[r²SCAN+SOC] MoNbAs2 (P-3m1), (10-10) surface, 8.6 Å film: near-Fermi-level density of states (DOS, window half-width ≈ 0.2 eV) = 0.712 states/eV per atom